With r2SCAN meta-GGA, we obtain for CsCl-type MgPd (remark: doubtful) an avg. Fermi velocity v$_{F}$ of 6.468 10⁵ m/s.
Calculations on AgCu$_{2}$Sn intermetallic (Pmn2$_{1}$) (+1% biaxial strain in the (001) plane) with PET-OMAD-S (machine-learned potential) yield a volume per atom of 15 Å^3/atom.
In the lab, Rh (Fm-3m) shows a bulk modulus of 270.4 GPa (298 K, isothermal). Calculations on fcc Rh with r2SCAN meta-GGA yield an incompressibility of 275 GPa.
With DFT (PBEsol), we obtain for Cd$_{3}$Zn$_{2}$S$_{3}$Se$_{2}$ (R3m) an electron band mass of 0.10 m₀.
Calculations on NaLiFe2Bi2 (P4mm) with DFT (PBEsol) yield a calculated band gap E$_{g}$ of 0.0 eV.
Calculations on HfGe$_{2}$Si$_{3}$N$_{8}$ (C2) with r2SCAN meta-GGA (remark: doubtful) yield a hole effective mass (harmonic mean over directions) of 1.582 m₀.
With DFT (PBEsol), we obtain for Na$_{2}$PNO$_{6}$ (Pm) a calculated minimum direct band gap of 3.082 eV.
With PBE+D3(BJ), we obtain for Ga$_{8}$Te$_{2}$Se$_{5}$S (P3m1) a calculated band gap E$_{g}$ of 0.4 eV.
As measured, MnS2 (pyrite, Pa-3) has an ordered moment of 5 μB (for Mn). With HSE06 hybrid DFT, we obtain for MnS2 (Pa-3) (spins alternating (001) planes) a highest spin moment of any atom of 1.169 Bohr magnetons.
With AM05, we obtain for Mo₃ReS₈ (molybdenum rhenium sulfide) (Pmm2, No. 25) (remark: doubtful: it includes the strain energy of another functional's geometry) a formation energy from the elements of -0.7 eV/atom.
Calculations on Ga$_{7}$PAs$_{6}$ (R3) with DFT (PBEsol) yield a lowest zone-center optical phonon frequency (negative if imaginary) of 81.23 cm^-1.
Calculations on Sb$_{4}$Se$_{3}$Te$_{3}$ (Pm) (-2% uniaxial strain along [100]) with PBE+D3(BJ) yield a longest Sb bond length in the first coordination shell of 3.555 Å and a ⟨ε$_{⊥}$⟩ of 0.875 %.